Simulation summary

The etch step (*Ge)2(*GeH)Ge(OH) + HF(g) → (*Ge)2(*GeH)GeF + H2O(g) (HF replacing OH) on (100)-oriented germanium (2×1 surface, 1 OH + 1 H on each dimer, all OH on one side of the dimer row) (Ge with initial-state bonds to O at 1.80 Å and to Ge at 2.44, 2.45 and 2.52 Å, 1.80 Å bond cleaving, in a 1.28 nm² cell) was studied in r²SCAN+rVV10, where its Ge-F distance at the transition state (a bond that the reaction forms) equals 2.32 Å, its O-H distance at the transition state (a bond that the reaction forms) equals 1.03 Å, its scissile F–H bond length in the transition structure equals 1.47 Å, its scissile Ge–O bond length in the transition structure equals 1.98 Å and its lower bound on the imaginary frequency of the transition state equals 218 cm⁻¹.